Computed values

ωB97X-D3(BJ) gives gaseous YCp2(SH)⁻ (doublet, anion of: bis(cyclopentadienyl)(sulfanyl)yttrium) a net atomic charge of yttrium in the Hirshfeld scheme of 0.24 e, a least positive Hirshfeld charge on one cyclopentadienyl ligand of -0.43 e, a most positive Hirshfeld charge on one cyclopentadienyl ligand of -0.41 e, a SH group Hirshfeld charge of -0.40 e, a Hirshfeld spin population ρ_spin(Y) of 0.69 and a lowest Hirshfeld spin population on one cyclopentadienyl ligand of 0.14.